Simulation summary

compound, symmetry, case, theory, remark, result
"SiOCH model surface of methylated a-SiO₂ (2.8 Si-CH₃/nm², 1.4 OH/nm²)", -, "reaction O-H* + Hf(NMe2)4 → O-Hf(NMe2)3* + HNMe2 (Hf(NMe2)4 = tetrakis(dimethylamido)hafnium) at a full inhibitor layer of (dimethylamino)trimethylsilane (bound by SiMe3(NMe2) + H* → SiC3H9* + C2H7N; 0.7 per nm²), 1.45 nm² surface unit cell", rev-vdW-DF2//r2SCAN+rVV10, not checked against measurements; one patch of a glass that a learned potential made; the slab may have a lower form; the top may be a constrained point on the way into the layer, E_TS relative to the separated reactants -0.18 eV
AsCu₂, P4/nmm, -, TASK, not checked against measurements, "ballistic conductance per unit area across the (001) plane 0.595 ×10¹⁵ S/m²; ballistic conductance per unit area across the (100) plane 0.774 ×10¹⁵ S/m²; ballistic conductance per unit area across the (110) plane 0.768 ×10¹⁵ S/m²; ballistic conductance per unit area across the (101) plane 0.716 ×10¹⁵ S/m²; ballistic conductance per unit area across the (111) plane 0.740 ×10¹⁵ S/m²; mean ballistic G/A, averaged over all planes 0.716 ×10¹⁵ S/m²"
3C-SiC (F-43m) with N on 3.12% of the Si sites (1.5×10²¹ cm⁻³), -, "periodic array of neutral dopants, at the undoped r2SCAN lattice, site symmetry 3m, no spin-orbit coupling", HSE06 on r2SCAN geometries, not checked against measurements, "rms electron–defect scattering matrix element of the dopant multiplied by supercell volume Ω, for q = 1.44 Å⁻¹ at 0.00 eV from the conduction band edge 23 eV Å³"
tantalum nitride, P-6m2, "isostructural with WC, stretched biaxially to equal strains in the (0001) plane, thickness free to change", r2SCAN, -, volumetric strain under a biaxial strain of 12% 21.8 %; volumetric strain under a biaxial strain of 14% 25.8 %
nickel, Fm-3m, "S atom adsorption on the (111) surface, vicinal (332) face without reconstruction, 11.3 Å terraces separated by close-packed B ledges (triangular microfacets), one S per 7.3 Å of ledge, occupying an hcp hollow at the centre of the terrace and bonding to 3 terrace Ni", PBEsol, -, local magnetic moment on S 0.0 μB
germanium, -, "Ga–vacancy pair (V_Ge–Ga_Ge), net spin moment: 0 μB for charge -1, 1 μB for charge -2", HISS, the spin is unsure; such values missed their lab check, "structural relaxation energy of the q = -1 state from the atomic positions of the q = -2 state 0.07 eV; Huang–Rhys factor in charge state -1, starting from the geometry of charge state -2 6.8; effective phonon energy at charge -1, -1/-2 configuration coordinate 10 meV; structural relaxation energy of the q = -2 state from the atomic positions of the q = -1 state 0.10 eV; Huang–Rhys factor in charge state -2, starting from the geometry of charge state -1 8.8; effective phonon energy at charge -2, -1/-2 configuration coordinate 11 meV"
4H-SiC, P63mc, "In on Si's site, 4H polytype, hexagonal (h) Si site, charge -1, no free-carrier scattering, 1e20 defects/cm³, averaged over directions", r2SCAN + T-matrix and Boltzmann transport, this method missed its lab check on dopants that give free carriers; the defect's scattering is probably a little low, "lattice thermal conductivity (T = 300 K, boundary mean free path Λ_b = 20 nm) 25.7 W/(m·K); lattice thermal conductivity (T = 300 K, boundary mean free path Λ_b = 100 nm) 54.9 W/(m·K); lattice thermal conductivity (T = 300 K, boundary mean free path Λ_b = 1000 nm) 88.4 W/(m·K)"
ethylenediamine-assisted hydrolysis of the Si–N bond in the silicon nitride cluster model Si(OH)₃-NH₂ in aqueous solution, -, "associative pathway, 3 additional explicit waters, etchant concentration 1 mol/L", ωB97M-V/SMD//B3LYP-D4, "this method missed its lab check; in ωB97M-V/SMD it lies below a neighboring minimum, so is no barrier from that side", "G_rel of the 2nd TS (H transfer, 25 °C, reference: reactants at infinite separation) 1.1 kJ/mol"
N dangling bond (backed by two Si) with added H near the interface of nitrided SiO2 on Si0.75Ge0.25(110) strained to Si, -, 0.2 Å from interface 2 on the Si₀.₇₅Ge₀.₂₅ side, r2SCAN, one site in one model; shallow levels aren't counted; a lower structure may be missing, defect charge q stable over the whole Si₀.₇₅Ge₀.₂₅ bandgap 0.00 e
gas-phase reaction Y(Me-amd)3 + H2O → Y(OH)(Me-amd)2 + HMe-amd, -, "Me-amd: N,N'-dimethylacetamidinato", transition-state theory on r2SCAN-D4//PBE0-D3(BJ), not checked against measurements; the saddle lies below the separated products; the reactants first form a complex; the barrier from the reactants' complex may be much higher; at the collision or kT/h limit, log10 of the effective first-order rate constant in s⁻¹ for 100 Pa of coreactant at 200 °C 7.0; log10 of the effective first-order rate constant in s⁻¹ for 100 Pa of coreactant at 300 °C 6.9
"NH₂/NH-terminated amorphous Si₃N₄ (4.3 NH₂/nm², 4.3 NH/nm²)", -, "RuO4 adsorbed on a full inhibitor layer of CF3COOH (bound by CF3COOH + NH2* → C2O2F3* + NH3; 3.4 per nm²), 1.16 nm² surface unit cell", HSE06-D3(BJ)//r2SCAN+rVV10, not checked against measurements; one patch of a glass that a learned potential made; the slab has a lower form, "energy of molecular adsorption, with negative values meaning bound -0.51 eV"
the gas-phase protolysis InF3 + HCOOH → In(HCOO)F2 + HF, -, -, PW6B95-D3(BJ)//ωB97X-D3(BJ), the same calculation in ωB97M-V missed its lab check on activation energies; the saddle lies below the separated products, enthalpy of the singlet transition state relative to the separated reactants at 298 K -88.4 kJ/mol
"S-doped Ru(0001) (one substitutional dopant, site 4.2 Å below the surface)", -, -, rev-vdW-DF2, -, Δz of S from the topmost clean-surface atoms (positive outward) -4.63 Å; S offset from the lattice site 0.44 Å; d_min(S–Ru) 2.35 Å; Bader charge of the sulfur atom -0.46 e; largest atomic displacement in the host lattice 0.07 Å
niobium disilicide, P6₂22, O in an interstitial position, LAK + defect scattering theory, not checked against measurements, isotropic average of the dilute-limit defect resistivity per at.% 39.2 μΩ cm per at.%
two-atom system of uncharged Se and Zr in free space, -, "lowest state found, E(AB) − E(A) − E(B)", scalar-relativistic r2SCAN, not checked against measurements, E_int at R = 0.7 Å 651.4 eV; E_int at R = 0.8 Å 400.0 eV; E_int at R = 0.9 Å 257.3 eV
monolayer MoS₂ with 1.4 F per nm² adsorbed, -, "reaction 1/2 F2(g) → F(surface), surface unit cell of 1.40 nm²", r2SCAN+rVV10, not checked against measurements, mean differential reaction energy over the range from zero to this coverage -0.94 eV
the gas-phase dissociative electron attachment e⁻ + SnCl3(OEt) → SnCl2(OEt)⁻ + Cl, -, -, B2GP-PLYP-D3(BJ)//ωB97X-D3(BJ), not checked against measurements, 0 K thermochemical threshold energy -0.30 eV
4H polytype of SiC (P6₃mc) with indium substituted for 2.78% of its carbon atoms (1.3×10²¹ dopants per cm³), -, "r2SCAN cell dimensions of the dopant-free crystal, periodic neutral dopants, h site 4-fold coordinated by Si, local point group 3m, spin-orbit effects excluded", LAK on r2SCAN geometries, "not checked against measurements; another form is close in energy, and other methods may prefer it", calculated mean energy of the minority-spin In p level in the gap (above the valence band edge) 1.80 eV; calculated bottom of the minority-spin In p level in the gap (above the valence band edge) 1.26 eV; calculated top of the minority-spin In p level in the gap (above the valence band edge) 2.52 eV; filling of the minority-spin In p level in the gap 68 %; share on In of the minority-spin In p level in the gap 32 %
gas-phase reaction SiCl3I → SiCl2I + Cl, -, -, PBE0-D3(BJ), -, "Si-L bond length in the reactant (L = leaving ligand, bound through Cl) 2.028 Å; Wiberg-Mayer bond order to the leaving group (total) 0.90; compliance-based force constant of the bond that breaks 298 N/m; net Bader charge on the leaving group in the reactant -0.74 e; electronic bond dissociation energy without fragment relaxation 437 kJ/mol"
N on an interstitial site at the (101) twin boundary in C54-structured TiSi₂, -, "most stable interstitial site, one solute atom per 0.80 nm², with a the shortest axis and c the longest", r2SCAN, not checked against measurements, ΔE for moving the solute from an interstitial site in bulk TiSi₂ to the segregation site (negative = downhill) -0.46 eV
two-atom system of uncharged Fe and Os in free space, -, "lowest-energy state found, zero impact parameter, as a function of c.m. collision energy", scalar-relativistic LDA, not checked against measurements, distance of closest approach at 300 eV 0.846 Å; distance of closest approach at 1000 eV 0.642 Å; distance of closest approach at 3000 eV 0.4664 Å
gas-phase EI fragmentation CrO₂I₂ + e⁻ → [CrO₂I]⁺ + I + 2e⁻, -, -, B2GP-PLYP-D3(BJ)//ωB97X-D3(BJ), "not checked against measurements; the double hybrid and the other functionals disagree; includes a large, rough spin-orbit shift; a ground state's spin is unsure", 0 K thermochemical threshold energy 12.99 eV
bimolecular oxidative-addition reaction between CoCl₂(g) and SiH₄(g) producing CoH(SiH₃)Cl₂(g), -, -, PW6B95-D3(BJ)//ωB97X-D3(BJ), "the same calculation in ωB97M-V missed its lab check on transition metals' reaction enthalpies; a species has a lower, rearranged form; a species is a high-lying sextet, not what would really form", ΔH of reaction at 298 K 296.2 kJ/mol
gas-phase silylation RuCp2 + SiH4 → Ru(SiH3)Cp + CpH, -, -, transition-state theory with Eckart tunneling on PBE0-D3(BJ)//ωB97X-D3(BJ), "not checked against measurements; in ωB97M-V at 300 °C it's limited by the products' separation, so only an upper bound", "log10 k at 100 °C (high-pressure limit, k in cm³ molecule⁻¹ s⁻¹) -50.6; log10 k at 200 °C (high-pressure limit, k in cm³ molecule⁻¹ s⁻¹) -41.0; log10 k at 300 °C (high-pressure limit, k in cm³ molecule⁻¹ s⁻¹) -34.7; log10 k at 400 °C (high-pressure limit, k in cm³ molecule⁻¹ s⁻¹) -30.4"
cubic strontium titanate, -, Ru in an interstitial position, DD-RSH-CAM, a lower state may be missing; less sure for a partly filled d or f shell; a charge may not be stable; this method missed its lab check, (3+/2+) defect level above the top of the valence band 2.55 eV; (3+/2+) defect level below the bottom of the conduction band 1.72 eV; (2+/+) defect level above the top of the valence band 2.74 eV; (2+/+) defect level below the bottom of the conduction band 1.53 eV
iridium, Fm-3m, "Ti_Ir-C_i pair, 108-site supercell, pair separation 4.31 Å, 1 common host neighbor, C coordinated by 6 Ir", r2SCAN, "not checked against measurements; the interaction reaches far, so further shells and periodic images may matter", E_b (positive if bound) 0.109 eV
two-atom system of uncharged He and As in free space, -, "energies in the center-of-mass system, classical scattering by the repulsive branch of the lowest state identified", scalar-relativistic LDA, not checked against measurements, σ_MT(E = 100 eV) 1.36 Å²; σ_MT(E = 300 eV) 0.655 Å²; σ_MT(E = 1000 eV) 0.246 Å²; σ_MT(E = 3000 eV) 0.0892 Å²
rock-salt ZrN, Fm-3m, -, HSE06, not checked against measurements, "ballistic conductance per unit area across the (001) plane 1.05 ×10¹⁵ S/m²; ballistic conductance per unit area across the (110) plane 1.13 ×10¹⁵ S/m²; ballistic conductance per unit area across the (111) plane 1.16 ×10¹⁵ S/m²; mean ballistic G/A, averaged over all planes 1.11 ×10¹⁵ S/m²"
Pbcn HfO₂ (001) slab in vacuum (8 cation layers), -, "clean slab, indexed to a 4.9 × 5.7 × 5.2 Å bulk cell", r2SCAN+rVV10, not checked against measurements, "surface stress along the 4.90 Å cell edge (tensile positive) 1.26 N/m; surface stress f_⊥ (perpendicular to the 4.90 Å cell edge, positive for tension) -1.06 N/m; magnitude of the shear component of the surface stress along the 4.90 Å axis 0.01 N/m"
silicon, -, "substitutional Ag impurity, -1 charge state, spin-1, near-C_3v symmetry", DD-PBE0 on HSE06 geometries, the ground state is unsure, spin population summed over all Ag atoms 0.30 electrons; spin population summed over all Si atoms 1.70 electrons
fluorine interstitial (F_i) in a-In-Ga-Zn-O with In:Ga:Zn = 1:3:6, -, "fluoride site in the -1 state, F bound to 2 Zn (1.98, 1.98 Å), E_F at the CB edge, ref. ½F₂", DD-PBE0, a learned potential made the glass; not checked against measurements; one site in one model, E^f (q = -1) -3.75 eV
bcc Mo(110) / Si-terminated fluorite CoSi2(111) junction, -, "stacking from bottom to top, 15:8 coincidence cell, strain ≤ 2.4%, close-packed rows rotated by 5° from one crystal to the next", LAK + Landauer transport, the same calculation in r2SCAN missed its lab check on sharp joins of pure metals; an idealized interface; a layer is distorted or partly rebuilt, "area-normalized resistance 2.02 fΩ m²; 1 − T̄ for electrons incident from the lower Mo (T̄ = mean transmission probability) 72.3 %; mean electron reflection probability, upper CoSi₂ side 59.2 %; Landauer conductance per unit cross-sectional area 0.3251 ×10¹⁵ S/m²"